First-principles data

compound; space group; case; theory; remark; (+4/+2) thermodynamic transition level above the valence band edge [eV]; (+4/+2) thermodynamic transition level below the conduction band edge [eV]; (+2/+1) thermodynamic transition level above the valence band edge [eV]; (+2/+1) thermodynamic transition level below the conduction band edge [eV]; (+1/0) thermodynamic transition level above the valence band edge [eV]; (+1/0) thermodynamic transition level below the conduction band edge [eV]
SrZrO3; Pnma; interstitial Zr; r²SCAN with HSE06 band edges; further charges may be stable; 4.18; 1.13; 4.47; 0.84; 5.24; 0.08